Calculated properties

When a sheet of HfTiSe4 [C2/m] (2 layers) is calculated with HSE12 (remark: doubtful: the run may have ended in a false, metastable or unconverged electronic or spin state), the calculated VBM–CBM gap is 1.00 eV.
We ran HSE03 on the (110) face of tetragonal Ti5Se4 [I4/m] (d_slab = 13.6 Å) and found that its calculated VBM–CBM gap is 0.00 eV.
We ran HISS on monoclinic Ga2In3P2As3 [Cm] and found that its calculated VBM–CBM gap is 1.32 eV.
We ran r2SCAN on the (100) face of tetragonal Zn3BeTe4 [I-42m] (d_slab = 8.9 Å) and found that its calculated VBM–CBM gap is 1.16 eV.